Calculated properties

| Crystal | Symmetry | Case | Method | Remark | Result |
|---|---|---|---|---|---|
| α-Al2O3(0001) bearing 15.3 bridging OH per nm² (hydroxylated) | - | reaction O-H* + Ti(OEt)4 → O-Ti(OEt)3* + EtOH (first ligand exchange), periodic cell with a 1.37 nm² cross section | transition-state theory on HSE06-D3(BJ)//r2SCAN+rVV10 | r2SCAN+rVV10 missed its lab check on barriers; the products lie above the transition state | log10(k/s⁻¹) from the adsorbed state at 100 °C 7.9; log10(k/s⁻¹) from the adsorbed state at 200 °C 9.0; log10(k/s⁻¹) from the adsorbed state at 300 °C 9.6; log10(k/s⁻¹) from the adsorbed state at 400 °C 10.1 |
| OH⁻-mediated Si–O bond scission in the SiO2 model cluster Si(OH)F2-OSiH3 in water | - | cluster-continuum, 1 added explicit waters, etchant at 1 M, addition–elimination via an adduct | DLPNO-CCSD(T)/CBS//B3LYP-D4 plus ωB97M-V/SMD solvation | this method missed its lab check; with so few waters the separated reactants lie too high, so the etchant seems too reactive | Gibbs energy change ΔG for forming the prereaction complex from the separated reactants at 25 °C -64.3 kJ mol⁻¹; ΔG_TS1 vs. isolated reactants (Si–O bond making plus 2 H transfers, T = 25 °C) 4.2 kJ mol⁻¹; G_rel of the intermediate (adduct, 25 °C, separated reactants as reference) -83.2 kJ mol⁻¹; free energy of the second transition state (Si–O bond breaking and hydrogen transfer) with respect to the isolated reactants at 25 °C -19.1 kJ mol⁻¹; Gibbs free energy of the product complex relative to the separated reactants at 25 °C -71.7 kJ mol⁻¹ |
| beryllium-doped 4H-SiC (P6_3mc) containing 1.3×10²¹ cm⁻³ of substitutional Be_C (2.78% of that sublattice) | - | charge-neutral periodic doping, quasicubic site bonded to 4 silicon atoms, cell fixed to the undoped r2SCAN lattice, dopant site symmetry 3m, no spin-orbit interaction | DFT-r2SCAN | not checked against measurements; another form is close in energy, and other methods may prefer it; the valence band edge is ill-defined | ΔE on doping, lowest split VBM level (majority spin) -0.174 eV; spectral weight carried by the lowest level split from the top of the valence band, for majority spin 67 %; majority-spin VB edge shift (doped − undoped), second-lowest split level 0.827 eV; majority-spin spectral weight of the second-lowest level of the split valence band edge 27 % |
| pristine C54 TiSi2(001) | - | surface Si atom (bonded to 3 Si and 4 Ti, and to Si of the adsorbate; 0.1 Å above the adsorbate-free surface's top heavy atom) beside reacted SiMeCl3 (split into CH3Cl2Si (on Si and Ti) and Cl (on Ti)), θ = 0.64 nm⁻² | PBEsol ΔSCF on r2SCAN+rVV10 geometries | its lab check passed, but had no case like this; the thin slab distorts; the surface is metastable, as it has a lower form; other products may be lower | Si 2p3/2 core-level binding energy (CLBE, Fermi-level reference, aligned to one measured peak) 99.57 eV; Si 2p3/2 chemical shift referenced to the substrate's own Si 2p3/2 line 0.42 eV |
| α-cristobalite SiO2(101) slab bearing 4.9 single silanols (≡Si-OH) per square nanometer of surface | - | band of the C-O stretch of CO bonded to Ru (the higher in wavenumber of 2 such; one mode per cell) at the reacting site after the step O-H* + RuCpEt(CO)2 → O-Ru(C5H5)(CO)2* + C2H6, lateral cell size 1.6 nm² | DFT-PBEsol | the product may have lower forms | mean bond length ⟨r⟩ of the stretching bonds 1.155 Å |
| 2H-WSe2 | - | H_i-Re_W complex, 2H polytype, at the measured lattice, charge +1, C2v symmetry, local vibrational mode: the 3rd highest of 3 | DFT-r2SCAN | - | H→D isotope shift of the defect's harmonic vibrational frequency -246.1 1/cm; harmonic frequency ratio r = ω(H)/ω(D) for deuterium substitution of the defect's hydrogen 1.409 |
| zinc-blende Si0.5Ge0.5 | - | O_i-B_Ge complex, an ordered alloy, charge -1, Cs symmetry, local vibrational mode: the 9th highest of 11, in a phonon gap | DFT-r2SCAN | - | squared amplitude of the normalised mass-weighted eigenvector on a Si atom 2.10 Å from the defect B, larger of 2 such values 0.24; squared amplitude of the normalised mass-weighted eigenvector on a Si atom 2.10 Å from the defect B, smaller of 2 such values 0.24; mode kinetic energy fraction on the defect B 0.12; normalised kinetic energy distribution (KED) weight of the Ge atom contributing more to the mode out of 2 nearby 0.08; modal KE fraction (nearby Ge, lower value of 2) 0.08; squared amplitude of the normalized mass-weighted eigenvector on a Si atom 2.11 Å from the defect B 0.04 |
| indium gallium oxide (amorphous, 3 In per 1 Ga) | - | O atom (bonded to 2 In and 2 Ga at 1.97 to 2.33 Å), quenched structure 6, no defects | r2SCAN with semicore states | such values missed their lab check; a learned potential made the glass | C_Q(¹⁷O) 1.06 MHz |
| bare Al(111) slab | - | C atom (bonded to H and 2 C, and to Al of the surface) of intact adsorbed CoCp(CO)2, θ = 0.91 nm⁻² | RPBE ΔSCF on r2SCAN+rVV10 geometries | its lab check passed, but had no case like this; partly dissociated, with a bond stretched by over 18% | C 1s core-level binding energy (CLBE, Fermi-level reference, aligned to one measured peak) 283.69 eV |
| wurtzite AlN | P63mc | Sc on Al's site next to interstitial N, in its lowest form at each charge | DFT-HSE06 | not checked against measurements | (0/1-) charge transition level above the VBM 2.57 eV; shift per unit pressure of the (0/-1) defect level measured from the valence band edge, ET − EV 4 meV/GPa; rate of change with pressure of EC − ET for the (0/-1) level 40 meV/GPa |
| reaction H2O* + F* → HF* + OH* on Ru(0001) precovered with 11.8 F per nm² | - | simulation cell of 1.02 nm² in the surface plane | r2SCAN+rVV10//rev-vdW-DF2 | not checked against measurements; an adsorbed state may be short-lived | energy of reaction with all species adsorbed separately 0.13 eV |
| monoclinic HfO2 | P21/c | S on O's site next to a vacancy of O, on the O site with 3 Hf neighbours at a mean 2.08 Å and the O site with 3 Hf neighbours at a mean 2.08 Å, net spin 1 μB at charge -1 and 0 μB at charge -2 | HISS | it has rearranged away from the named sites; one charge is never the lowest (negative U) | ΔQ (-1/-2) 3.26 amu^½ Å; largest atomic displacement between the -1 and -2 charge states 0.13 Å |
| V_O with added H near the a-La2O3/a-SiO2 interface | - | 0.3 Å deep in a-SiO2, measured from interface 1 | DFT-r2SCAN | one site in one model; includes a wider rearrangement of the stack; its depth differs with its charge; the same calculation in HSE06 missed its lab check | +1/-1 trap level above the valence band edge of amorphous La2O3 3.25 eV |
| W2C | P-31m, trigonal | one O atom captured by the W monovacancy, O coordinated by 3 W and 1 C | DFT-r2SCAN | - | ħω_min of the three O normal modes (frozen host) 54 meV; ħω_2 of O in the frozen host (ω1 ≤ ω2 ≤ ω3) 55 meV; ħω_max of the three O modes (fixed host) 78 meV |
| 5-atom Nb cluster on the bare TaC(100) surface | - | before reaction with the surface | r2SCAN+rVV10 | this method missed its lab check | ΔE(upright or heaped − flat-lying) -0.01 eV |
| the aqueous conversion of [WF3(OH)2(H2O)]⁻ (octahedral, triplet) to [WOF3(H2O)2]⁻ (octahedral, singlet) | - | balanced by liquid water | ωB97M-V/SMD//B3LYP-D4 with no outer waters | not checked against measurements; a species may have a lower form | standard-state Gibbs free energy change (25 °C) 50.9 kJ mol⁻¹ |
| aqueous-phase HF attack cleaving the B–O linkage of a B(OH)2-OSi(OH)3 cluster representing borosilicate glass | - | cluster-continuum, 1 added explicit waters, etchant at 1 M, addition–elimination via an adduct | ωB97M-V/SMD//B3LYP-D4 | this method missed its lab check | ΔG‡ at 25 °C (maximum rise in G from the reactants or any prior minimum) 66.5 kJ mol⁻¹; per-bond log10 TST rate (rate in s⁻¹) for 1 M etchant at T = 25 °C 1.1; dilute-limit log k at 25 °C (k = second-order Eyring rate constant per bond in M⁻¹ s⁻¹) 1.1 |
| interstitial N near the interface of amorphous Al2O3 on amorphous InGaZn4O7 | - | 1.7 Å into the amorphous InGaZn4O7 from interface 1, bonded to 1 Al + 2 O at charge +3, bonded to 1 O + 3 Zn at charge -1 | HISS | one site in one model; not converged with the cell's size; its depth differs with its charge; the same calculation in HSE06 missed its lab check | +3/+2 trap level above the valence band edge of amorphous InGaZn4O7 1.65 eV |
| bond scission H2O(a) → OH(a) + H(a) on Mo(321) with an ethylbenzene adlayer of 1.2 molecules/nm² | - | 1.67 nm² cell, PhEt: ethylbenzene | harmonic transition-state theory on rev-vdW-DF2 | this method missed its lab check on clean surfaces' barriers | log10 of the forward rate coefficient in s⁻¹ at 200 °C 10.1; log10 of the forward rate coefficient in s⁻¹ at 300 °C 10.6; log10 of the forward rate coefficient in s⁻¹ at 400 °C 11.0; log10 of the backward rate constant in site⁻¹ s⁻¹ at 300 °C and unit coverages -5.2 |
| ZrSiO4 | I41/amd, tetragonal | H_i-F_O complex, charge -1, spin 1/2, about C1 symmetry, nucleus: O with 1 Si at 1.65 Å and 2 Zr at 2.17 to 2.25 Å, 4.49 Å from the atom with the most spin | DD-PBE0 on HSE06 geometries | the sign means little, as η is near 1 | nuclear quadrupole coupling constant of ¹⁷O 3.18 MHz |
| amorphous In-Ga oxide (In:Ga = 2:1) | - | In atom (bonded to 6 O; to 5 O without the defect; 2.82 Å from the defect) at an O vacancy (charge 0; the missing O was bonded to 2 In and 2 Ga; nearest metals Ga at 1.6 Å, Ga at 1.7 Å, In at 2.6 Å, In at 2.8 Å and Ga at 3.4 Å) | LAK on r2SCAN geometries | such values missed their lab check, which had only other elements; a learned potential made the glass; includes a lasting rearrangement of the glass | C_Q(¹¹⁵In) -213 MHz |
| hydroxyl-covered anatase TiO2(001) with a terminal OH density of 4.7 × 10¹⁴ cm⁻² | - | Br atom (in Br3Ti; bonded to Ti; one of 2 alike) of the adsorbed product of the step O-H* + TiBr4 → O-TiBr3* + HBr, θ = 0.78 nm⁻² | HSE06 ΔSCF on r2SCAN+rVV10 geometries | its lab check passed, but had no case like this; the real surface's full reconstruction is left out; the product may have lower forms | EB(Br 3d5/2) (adsorbate-free surface E_vac = 0, calibrated to one experimental line) 74.05 eV |
| gaseous Si(NMe2)2(NEtMe) | - | name: bis(dimethylamido)(ethylmethylamido)silicon | G0W0@ωB97X-D3(BJ)//ωB97X-D3(BJ) | not checked against measurements | binding energy of occupied level 19, counted from the highest, with levels of like energy grouped 17.1 eV; binding energy of occupied level 20, counted from the highest, with levels of like energy grouped 19.5 eV; binding energy of occupied level 21, counted from the highest, with levels of like energy grouped 20.1 eV; binding energy of occupied level 22, counted from the highest, with levels of like energy grouped 20.6 eV; binding energy of occupied level 23, counted from the highest, with levels of like energy grouped 20.7 eV; binding energy of occupied level 24, counted from the highest, with levels of like energy grouped 21.7 eV |
| glassy AlOF | - | ligand transfer F* + HCOOH → HCOO* + HF, which hands HCOO to a top Al atom (originally bonded to 4 F and 2 O), lateral cell area of 1.39 nm² | ωB97M-V//r2SCAN+rVV10 | r2SCAN+rVV10 missed its lab check on barriers; a higher saddle may lie on the way; one site of one small amorphous model; other bonds change too; the barrier may be largely the molecule's release from another site; the starting site has a lower form | intrinsic activation energy (relative to the adsorbed reactant) 2.26 eV |
| α-quartz GeO2 | P3121, trigonal | H_i-N_O complex, charge +1, spin 1/2, about C1 symmetry, nucleus: Ge with 3 O at 1.71 to 1.73 Å and 1 N at 1.91 Å, 1.91 Å from the atom with the most spin, mean of 2 alike | DD-PBE0 on HSE06 geometries | - | nuclear quadrupole coupling constant CQ of ⁷³Ge -45.7 MHz; net spin within the atom's Voronoi cell -0.007 electrons |
| BBr2CH3 + Al(CH3)3 → BBr(CH3)2 + Al(CH3)2Br (gas-phase ligand exchange) | - | - | PW6B95-D3(BJ)//ωB97X-D3(BJ) | not checked against measurements | activation enthalpy at 298 K relative to the separated reactants on the singlet surface -13.4 kJ mol⁻¹ |
| one K atom on substrate-free monolayer 1H-MoSe2 with a Mo-centred vacancy including three of its first-shell Se atoms (cut from the top face) | - | - | r2SCAN+rVV10 | this method missed its lab check | binding strength at the deepest site, measured from the isolated atom (positive if bound) 2.82 eV; transition-state energy for penetration relative to the free atom -0.24 eV; energy at the most stable site relative to bulk K -1.90 eV; relative energy of the pass-through transition state (zero: K atom in its bulk) 0.68 eV; energy at the most stable site relative to an adatom on the pristine sheet -1.20 eV; ΔETS for passing through the sheet (ref. adatom on pristine sheet) 1.37 eV |
| aqueous equilibrium [Ge(HPO4)(OH)3]⁻ + H3PO4 + H2O ⇌ [Ge(H2PO4)2(OH)3(H2O)]⁻ | - | ligand, in any protonation state: phosphate | ωB97M-V/SMD//B3LYP-D4 with 12 explicit outer waters | not checked against measurements, and ωB97M-V/SMD's mean absolute error on binding constants is 2.5 log units | base-10 logarithm of the equilibrium constant at 25 °C 5.5; ΔrG° at 25 °C -31.5 kJ mol⁻¹ |
| NbOI2-type NbOF2 monolayer | - | with no polar displacement, on its own relaxed lattice | r2SCAN+rVV10 | not checked against measurements | total energy with respect to the polar structure 5.9 meV per 8-atom cell |
| CH3CH2CHC* dissociating to CH3CHCHC* + H* on Al/Cu-terminated θ-CuAl2(101) | - | - | harmonic transition-state theory on r2SCAN+rVV10//rev-vdW-DF2 | the same calculation in rev-vdW-DF2 missed its lab check on barriers | log10 of the forward rate coefficient in s⁻¹ at 200 °C 1.5; log10 of the forward rate coefficient in s⁻¹ at 300 °C 3.5; log10 of the forward rate coefficient in s⁻¹ at 400 °C 4.9; log10 of the backward rate constant in site⁻¹ s⁻¹ at 300 °C and unit coverages 3.8 |
| amorphous In-Ga-Zn oxide (In:Ga:Zn = 3:1:2) | - | O atom (bonded to 3 In and 1 Ga; 3.79 Å from the defect) at two interstitial H from a split H2 (charge 0; as one H on metal and a hydroxyl; the metals nearest to either H are Zn at 1.6 Å, Zn at 1.9 Å, Ga at 2.3 Å, Zn at 2.5 Å and In at 2.7 Å) | HSE06 on r2SCAN geometries | such values missed their lab check; a learned potential made the glass; includes a lasting rearrangement of the glass; the sign means little, as η is near 1 | C_Q(¹⁷O) -3.16 MHz |
| gas-phase dissociation YH(NMe2)2⁺ → YH(NMe2)⁺ + NMe2 | - | - | ωB97M-V//ωB97X-D3(BJ) | not checked against measurements | ΔE_diss(0 K) 2.01 eV |